Simulation summary

r2SCAN+rVV10 gives the reaction BH2* → BH* + H* (decomposition of an adsorbed fragment; the group's H moves to a surface Si atom that is three or more bonds from its site, and its B atom bonds to a surface Si atom that is two bonds from its site) at two neighbouring rebonded atoms at a step's foot (Si-BH2 and Si-H) on otherwise clean Si(001)-2×1 with rebonded SB steps (4.73 nm² cell) (remark: a bare dimer is flat rather than buckled in some state; its electronic state is in doubt; the steps were kept buckled, though a level form with spins is lower in some methods; the surface rearranged as it relaxed) a length of the newly formed H-Si bond in the product of 1.49 Å and a length of the newly formed B-Si bond in the product of 2.01 Å.